Simulation summary

r2SCAN meta-GGA predicts that F2 Mg5 O4 (P-3m1) has a net magnetization of 0.00 μB per atom.
HSE06 with spin-orbit coupling where it matters, averaged at 300 K, over all directions predicts that AlSb (F-43m) has a HSE06 mean hole effective mass m_h* of 0.38 m0. Measurements on it find a hole mass of 0.4 m_e (mean value).
r2SCAN meta-GGA predicts that the (01-12) surface of Sc4Cu7Be (P-3m1) has an E_surf of 1.62 J/m^2.
r2SCAN+U gives O16 Sn9 Ti3 (C222) a net magnetization of 0.00 μB per atom.
an optimally tuned hybrid (PBE-based) predicts that Au3 Hf2 Na1 O6 (C2/m) has an optimally tuned short-range exact-exchange fraction of 31.5 % and a spread of the Wannier function used for tuning of 1.52 Å².
HSE06 hybrid DFT gives ordered Ba0.75Sr2.25BiIBr2 (C2) a calculated minimum direct band gap of 2.12 eV, a calculated band-gap energy (incl. SOC) of 1.76 eV, a calculated density of 4.37 g/cm^3 and an energy relative to competing phases of 30 meV atom⁻¹.
DFT (PBEsol) gives the (0001) surface of Ni3Al2Ge2 (R-3m) (no spin) an E_surf of 0.61 J/m^2.
r2SCAN meta-GGA gives a neutral N-site vacancy in Cu1 N3 Si2 (Cmc21) (N-rich) a formation enthalpy of 3.59 eV.
r2SCAN meta-GGA gives bismuth dioxide (C2/c) an elongation of the Wulff shape of 1.25, an ECS flatness of 1.05, a Wulff area fraction of the main facet family of 32 %, an average surface energy of the equilibrium crystal shape of 0.73 J/m^2, a formation energy at a particle size of 5 nm of -1.015 eV/atom and a sphericity Ψ of the equilibrium particle shape of 0.92.
DFT (PBEsol) predicts that Ba3 Ga3 Nb1 O14 Ti2 (P321) has a compression modulus of 87 GPa.
r2SCAN meta-GGA predicts that Ga12 Mn5 (111) (Amm2) has an E_surf of 0.90 J/m^2.
r2SCAN meta-GGA predicts that In2Ti8N9 (R-3m) has a calculated density of 5.84 g/cm^3, an energy relative to competing phases of 45 meV atom⁻¹, a cohesive energy of the solid of 6.12 eV/atom and a DOS at E_F of 0.34 per eV per atom.